r2SCAN+SOC gives Hf replacing Zr (site 1 of 2) in monoclinic C$_{5}$TiZr$_{4}$ (space group C2/m) (substituted fraction x = 1/12) (remark: doubtful: it includes the strain energy of another functional's geometry) a substitutional energy of -0.2 eV. hybrid DFT (HSE06) gives Co replacing Pt (site 2 of 3) in trigonal Al$_{3}$NiPt (space group P3m1) (substituted fraction x = 1/12) an electronic density of states near the Fermi level (within about 0.4 eV) of 0.191 states/eV per atom. PET-MAD-S 1.6 (machine-learned potential) predicts that S replacing P in orthorhombic Ca$_{5}$P$_{2}$Sb (space group Fmmm) (substituted fraction x = 1/8) has a substitutional energy of -1.3 eV. DFT (LDA) predicts that orthorhombic Co$_{2}$Mo$_{3}$Rh$_{2}$Ta (space group Fmm2) has an electronic density of states near the Fermi level (within about 0.4 eV) of 0.837 states/eV per atom.